Calculated properties

Formula	Symmetry	Case	Functional	Remark	Result
alpha-Al2O3	-	complex of fluorine replacing oxygen and hafnium replacing aluminum, charge +1, spin 1/2, about C1 symmetry	r2SCAN on HSE06 geometries	-	net spin magnetization summed over all Al sites 0.15 electrons; net spin magnetization summed over all F sites 0.10 electrons; net spin magnetization summed over all Hf sites 0.52 electrons; net spin magnetization summed over all O sites 0.22 electrons
Ca-site co-substituted CaTiO3 perovskite (1 Bi + 1 Na, 8-f.u. cell)	-	lowest arrangement found, stress-free, space group Pm	r2SCAN+rVV10	not checked against measurements	effective coordination number (ECN) of bismuth 7.8; maximum Bi displacement from the ideal position 0.31 Å; average Na bond length 2.504 Å; minimum bond length around Na 2.315 Å; effective coordination number (ECN) of sodium 7.3; maximum Na displacement from the ideal position 0.11 Å
SrTiO3 (amorphous)	-	reaction Ti-O + HCl → Ti-Cl + H-O of one molecule with one Ti-O bond, at one 2.12 Å bond picked as typical, with the attacked Ti bonded to 5 O, and the leaving O to 2 Ti and 2 Sr at angles of 97°, 100° and 134° to the bond	r2SCAN+rVV10	this method missed its lab check on reaction energies; a learned potential made the glass; other bonds change too; the search is unsure in glasses with a metal; the molecule falls apart with no barrier	ΔrG at 25 °C and gas partial pressures of 1 bar each 0.37 eV; ΔrG at 400 °C and gas partial pressures of 1 bar each 0.98 eV; ΔrG at 900 °C and gas partial pressures of 1 bar each 1.76 eV
otherwise hydrogen-terminated Si(110) surface	-	band of the antisymmetric Si-H stretch of SiH2 bonded to Cl and Si (one mode per cell) at the reacting site after the step SiH2Cl2(g) → SiH2Cl* + Cl* (at two bonded surface atoms (bare Si and bare Si)), 1.3 nm² cell	DFT (PBEsol)	not checked against measurements; the product may have lower forms	infrared intensity per cell for polarization perpendicular to the surface 0.8 km/mol
4H-SiC	P63mc	Ga on Si's site next to Mg on Si's site, in its lowest form at each charge	DD-r2SCAN	the pair may not be bound; not checked against measurements	relaxation volume in charge state -2 with the Fermi level at the valence band maximum 12.4 Å3; V_rel (q = -2, EF = CBM) 11.5 Å3; strain derivative of the defect formation energy, dE_f/dε, for biaxial tension in the (001) plane, q = -2, EF at the VBM -339 meV/%; rate of change of the formation energy with uniaxial-stress tensile strain along [100], q = -2, Fermi energy at the valence band edge, lowest value over orientations -140 meV/%; strain coefficient of the formation energy (tension positive) for uniaxial loading along [100] with free lateral relaxation, most positive over orientations, charge -2, Fermi level at EV -133 meV/%
diffusion of the interstitial C along the coincidence interface of C54 TiSi2(001) with Ti-terminated TiN(111)	-	matched at 7:19 surface cells, rotated by 4.2°, TiN strained by -3.1% and -3.6%, with a the shortest axis and c the longest	r2SCAN meta-GGA	this method missed its lab check; an idealized interface; the host has moments that may be an artifact; not relaxed in its magnetic state; the interface was relaxed in a higher electronic state	defect segregation energy with respect to bulk TiSi2 (negative = bound) -2.47 eV
wurtzite ZnO	P63mc	Cu on Zn's site next to Li on Zn's site, charge -1, spin 1/2, about Cs symmetry, nucleus: Zn with 4 O at 1.95 to 1.98 Å, 3.25 Å from the atom with the most spin	PBEsol on HSE06 geometries	the isotropic part lacks core polarization	isotropic part of the zinc-67 hyperfine coupling 1.47 MHz; axial component (A∥ − A_iso)/2 of the ⁶⁷Zn hyperfine tensor 0.69 MHz
XeF2 on GaN(0001) where each top Ga atom carries either OH (three in four) or H2O (one in four)	-	coverage 0.95 per nm², intact	r2SCAN+rVV10	the slab has an unscreened polarization field; the surface is metastable, as it has a lower form; at best metastable, as a reacted form is lower in r2SCAN+rVV10	surface deformation energy 0.22 eV; energy cost of distorting the adsorbate from its free geometry to its adsorbed geometry 0.01 eV; interaction energy of the strained adsorbate and surface in the distortion/interaction analysis -0.68 eV; nonlocal dispersion contribution to the adsorption energy -0.22 eV; ΔZPE of adsorption 0.02 eV; top harmonic vibrational wavenumber of the adsorbate 511 cm^-1
cubic diamond (C)	-	complex of substitutional aluminum and substitutional magnesium, charge 0, spin 1/2, about Cs symmetry, nucleus: C with 3 C at 1.48 to 1.63 Å, 1 Mg at 1.83 Å and 1 Al at 2.23 Å, 3.02 Å from the atom with the most spin, mean of 2 alike	DD-PBE0 on HSE06 geometries	-	isotropic HFCC for ¹³C 18.6 MHz; ¹³C anisotropic hyperfine parameter b (A∥ = a + 2b) 8.41 MHz; net unpaired spin inside the atomic Voronoi polyhedron 0.067 electrons
amorphous indium gallium zinc oxide with an atomic ratio of In:Ga:Zn = 1:4:1	-	Ga atom (with a share of the trapped electrons; neighbours O at 1.84, 1.92 and 2.01 Å; nearest metal In at 2.61 Å; 2.63 Å from the defect) at interstitial H (charge -1; as a hydroxyl; nearest metals Ga at 2.5 Å, Ga at 2.6 Å, In at 2.8 Å, Ga at 2.8 Å and Ga at 3.6 Å)	r2SCAN meta-GGA	such values missed their lab check; a learned potential made the glass; metals trap two of the electrons, and in HSE06 such forms are almost never as stable as charge +1	C_Q (e²qQ/h) of ⁷¹Ga -23.7 MHz; asymmetry parameter η of the electric field gradient tensor 0.70
gas-phase proton-transfer reaction TaCl3I2 + HI → TaCl2I3 + HCl	-	-	CCSD(T)//ωB97X-D3(BJ)	the same calculation in ωB97M-V missed its lab check on activation energies; its basis overbinds saddles with such heavy atoms, so the barrier is probably too low	activation enthalpy at 298 K relative to the separated reactants on the singlet surface 20.7 kJ/mol
reaction Ni(CH2CHCH2)(Cp)* → Ni(Cp)* + CH2CHCH2* on Ni/Si-terminated NiSi(111) precovered with 1.9 (Cp) per nm²	-	1.54 nm² cell	rev-vdW-DF2	DFT didn't follow the whole path	length of the breaking Ni-C bond in the transition state 2.13 Å; transition-state imaginary-mode wavenumber with immobile slab atoms, sign dropped 33 cm^-1; q_Bader(ads) at the TS -1.04 e; ZPE(TS) − ZPE(reactant state) -0.06 eV
surface reaction HI(a) → H(a) + I(a) over Si-terminated TaSi2(10-12) precovered by Si at 7.9 per nm²	-	1.53 nm² cell	harmonic transition-state theory on optB88-vdW//rev-vdW-DF2	the same calculation in rev-vdW-DF2 missed its lab check on clean surfaces' barriers	log10 k_fwd (s⁻¹) at 200 °C 11.4; log10 k_fwd (s⁻¹) at 300 °C 11.4; log10 k_fwd (s⁻¹) at 400 °C 11.5; reactive sticking coefficient at 300 °C (log10) -0.2
α-cristobalite SiO2(101) surface with a single-silanol density of 4.9 nm⁻²	-	reaction O-H* + Cu(hfac)2 → O-Cu(hfac)* + Hhfac (first ligand exchange), 1.63 nm² cell	rev-vdW-DF2//r2SCAN+rVV10	not checked against measurements	adsorption energy prior to reaction, negative for binding -1.03 eV; energy change on going from the separated reactants to the separated products 0.40 eV; reaction energy from separated reactants to adsorbed products, before desorption -0.24 eV; desorption energy of the volatile product 0.64 eV
oxygen vacancy in amorphous In–Mg–Zn–O (In:Mg:Zn = 3:1:2)	-	mean over sites, Fermi level at the conduction band minimum, against ½O2	HISS	a learned potential made the glass; not checked against measurements	E_f (q = +2) 3.34 eV
HCOOH* → CHOH* + O* on Ir(111) precovered with 2.9 CH2CHCH2/nm²	-	1.03 nm² cell	optB88-vdW//rev-vdW-DF2	the same calculation in rev-vdW-DF2 missed its lab check on clean surfaces' barriers	forward activation barrier from the adsorbed reactant 1.00 eV; activation barrier for the back reaction starting from separately adsorbed products 0.69 eV; transition-state energy relative to that on the clean surface, both referenced to the gas phase 0.15 eV